Calculated properties

- Ga$_2$Al$_4$N$_3$P$_3$ (Cm, No. 8), biaxially strained by +2% in the (100) plane: hybrid DFT (HSE06) longest distance from Al to its first shell of neighbours 2.032 Å, strain normal to the (100) plane -1.306 %
- Cs$_2$LiVI$_6$ (P$\bar{3}$m1, No. 164), +3% strain along [0001], no Poisson relaxation: hybrid DFT (HSE06) largest spin moment on one atom 1.994 μB
- In$_2$TeSe, sheet: SevenNet-0 (machine-learned potential) mean in-plane Young's modulus of the sheet 32.85 N/m
- InAl$_3$S$_4$ (P6$_3$mc, No. 186), biaxially strained by +1% in the (0001) plane: r²SCAN+D3(BJ) volume 23 Å³/atom
- BeCdGeO$_4$ (I$\bar{4}$, No. 82): DFT-PBEsol hole mass (harmonic mean over directions) 2.064 m_e, shear modulus (Hill average) 45.39 GPa, Young's modulus (Hill average) 118.6 GPa, elastic constant C11 185.9 GPa, elastic constant C12 95.44 GPa
- SrCaCu$_2$As$_2$ (P$\bar{3}$m1, No. 164): PET-OMAD-S (machine-learned potential) elastic constant C44 38.05 GPa, Poisson's ratio (Hill average) 0.217, longitudinal speed of sound in a polycrystal 4.712 km/s, transverse speed of sound in a polycrystal 2.833 km/s, elastic Debye temperature 341.0 K
- Pt$_6$Ga$_8$Si (R$\bar{3}$, No. 148): DFT (r2SCAN) formation energy -0.6 eV/atom
- ScMnC$_2$ (P4/nmm, No. 129): DFT (r2SCAN) density of states within about 0.2 eV of the Fermi level 0.327 states/eV per atom, spin polarisation near the Fermi level -39.98 %, largest spin moment on one atom 2.135 μB
- zinc selenide (P4$_2$/mnm, No. 136), biaxially strained by -1.5% in the (100) plane: hybrid DFT (HSE06) computed band gap 2.5 eV; vs experiment: unstrained ZnSe (F-43m): band gap = 2.7 eV (bulk)
- Bi$_2$Sb$_2$Se$_3$ (R$\bar{3}$m, No. 166): r²SCAN+D3(BJ) formation energy -0.3 eV/atom
- GaBP$_2$ (P3m1, No. 156): HSE03 computed smallest direct gap 1.031 eV
- In4Al3P6Sb (R3m), on the lattice of In4Ga3P6Sb: r²SCAN+rVV10 computed smallest direct gap 0.888 eV